Simulation summary

compound, system, functional, remark, result
amorphous SiO2 film surface with an areal OH density of 4.1/nm², "reaction O-H* + AlMe2(OiPr) → O-AlMe(OiPr)* + CH4 (AlMe2(OiPr) = isopropoxodimethylaluminium) at a full inhibitor layer of (dimethylamino)trimethylsilane (bound by SiMe3(NMe2) + H* → SiC3H9* + C2H7N; 2.8 per nm²), less one molecule per cell,, 1.45 nm² periodic slab model", rev-vdW-DF2//r²SCAN+rVV10, not checked against measurements; an unconfirmed saddle; one patch of a glass that a learned potential made; the slab has a lower form, "TS energy relative to separated reactants -0.25 eV; Ea from the adsorbed state 0.66 eV; inhibitor-induced shift in transition-state energy (inhibited minus uninhibited surface, each at its best site) 0.77 eV"
amorphous TiO2 film surface with an areal OH density of 4.1/nm², "reaction O-H* + MoCl5 → O-MoCl4* + HCl at a full inhibitor layer of aniline (bound by aniline + OH* → C6H6N* + H2O; 2.7 per nm²), 1.46 nm² periodic slab model", rev-vdW-DF2//r²SCAN+rVV10, "not checked against measurements; from a constrained structure, not a true saddle; its electronic state is in doubt; one patch of a glass that a learned potential made; the products lie above the transition state", "TS energy relative to separated reactants -0.19 eV; inhibitor-induced shift in transition-state energy (inhibited minus uninhibited surface, each at its best site) 0.52 eV"
dimerized Si(100)-(2×1) surface saturated with one H atom per dimer atom, "reaction Si-H* + MoOCl4 → Si-Cl* + MoHOCl3, 1.18 nm² periodic slab model", optB88-vdW//r²SCAN+rVV10, r2SCAN+rVV10 missed its lab check on barriers, TS energy relative to separated reactants -0.04 eV
amorphous Al2O3 film surface with an areal OH density of 7.2/nm², "reaction MoCl5 → MoCl4* + Cl* at a full inhibitor layer of 1-octanethiol (bound by OctSH + OH* → C8H17S* + H2O; 4.5 per nm²), less one molecule per cell,, 1.11 nm² periodic slab model", HSE06-D3(BJ)//r²SCAN+rVV10, "not checked against measurements; from a constrained structure, not a true saddle; one patch of a glass that a learned potential made; the slab has a lower form", "TS energy relative to separated reactants -0.28 eV; Ea from the adsorbed state 1.35 eV; inhibitor-induced shift in transition-state energy (inhibited minus uninhibited surface, each at its best site) 1.68 eV"